DFT results

| crystal | space group | system | method | remark | result |
|---|---|---|---|---|---|
| SnBiSbTe₄ | - | substitutional Al on the Sn site (AlSn) in a sheet, 1 of 4 replaced | revPBE | doubtful: the moment doesn't fit the electron count, so bands are partly filled on this k-mesh | net spin magnetization integrated over the cell 0.656 μ_B; largest atomic spin magnetic moment 0.180 μ_B |
| PtHgPb4 | I422 | - | DFT (PBE) | - | D(E) averaged from about 0.2 eV below to about 0.2 eV above EF 0.412 states/eV per atom |
| Sb4SSe5 | - | sheet | DFT (PBE) | - | E_vac − E_VBM 5.30 eV |
| rhombohedral SrCaIr₃O₈ | R3m, rhombohedral | substitutional N on the O site (NO) (site 3 of 4), 1 of 16 replaced | DFT (r2SCAN) | - | D(E) averaged from about 0.4 eV below to about 0.4 eV above EF 0.434 states/eV per atom |
| tetragonal ordered CdSe₀.₅Te₀.₅ | P-4m2, tetragonal | neutral Cd vacancy (VCd), 32-site supercell, all Δμ = 0 relative to the elemental phases | DFT (PBEsol) | - | E_form 2.50 eV |
| orthorhombic ordered Al₀.₂₅Ga₀.₇₅N | Amm2, orthorhombic | - | DFT (PBEsol) | - | maximum phonon frequency at Γ (simulation cell) 695.8 1/cm |
| monoclinic HfWNi₄(100) | C2/m, monoclinic | 15.6 Å thick | DFT (PBEsol) | - | mean nearest-neighbor separation 2.506 Å; slab thickness d between the centres of the outermost atoms 14.18 Å; shortest interatomic distance 2.448 Å |
| monoclinic Cu₃AlIn₂O₆ | C2/m, monoclinic | - | PBE+D3 | doubtful | hole eff. mass (directional harmonic avg.) 2.678 m₀ |